Computed values

crystal, symmetry, system, method, remark, substitution energy [eV]
ordered Ge₁.₅Si₁.₅N₄, Cc, "substitutional In on the Ge site (site 1 of 3), on 1 of 6 sublattice sites", SevenNet-0+D3(BJ) (machine-learned potential), -, 2.83
W₂NbCN₂, P3m1, "substitutional Ta on the Nb site, on 1 of 4 sublattice sites", LDA, doubtful: it includes the strain energy of another functional's geometry, 0.02
ScCuSi, P-62m, "As substituting for Si (next to 6 Cu and 3 Sc), 1 in 9", PET-MAD-S 1.6 (machine-learned potential), -, -0.36
InBNSb, R3m, "substitutional C on the N site, on 1 of 7 sublattice sites", GGA-PBEsol, -, 1.30
HfTiN2, P4/mmm, "H substituting for N (next to 4 Hf and 2 Ti), under +2% of biaxial strain in the (001) plane, 1 in 16", GGA-PBEsol, -, 3.12
ordered Mg₀.₂₅Zn₀.₇₅O, Cm, "substitutional Ga on the Zn site (site 1 of 3), biaxial ε_∥ = -2.4% on (112̄0), doping level 1/12", r²SCAN, -, 0.25
ordered Si₀.₅Ge₀.₅, R3m, "substitutional Bi on the Ge site (site 3 of 5), on 1 of 20 sublattice sites", BLYP, doubtful: it includes the strain energy of another functional's geometry, 1.85
delta-titanium mononitride, -, "substitutional P on the N site, on 1 of 16 sublattice sites", GGA-PBEsol, -, 4.26